DFT results

1. HfO2 (Pca21), Al on Hf's site next to Ti on Hf's site, charge 0, spin 1/2, about C1 symmetry, nucleus: Hf with 7 O at 2.02 to 2.26 Å, 2.23 Å from the atom with the most spin: DD-PBE0 on HSE06 geometries (remark: a lower, rearranged state exists; the electron may be partly the host's own; the isotropic part lacks core polarization) Hf-177 isotropic HFCC -10.2 MHz, axial part (A∥ − A_iso)/2 of the ¹⁷⁷Hf hyperfine tensor -0.31 MHz
2. otherwise clean Ge(001)-(2×1) surface, reaction PH* → P* + H* (decomposition of an adsorbed fragment; the group's H moves to a surface Ge atom that is two bonds from its site) bridging the two atoms of one dimer (Ge and Ge), A = 2.56 nm² per surface cell: transition-state theory on HSE06-D3(BJ)//r2SCAN+rVV10 (remark: r2SCAN+rVV10 missed its lab check on barriers; other bonds change too; the surface rearranged as it relaxed) lg(k/s⁻¹) at 300 °C 2.0, lg(k/s⁻¹) at 400 °C 3.7, lg(k/s⁻¹) at 500 °C 4.9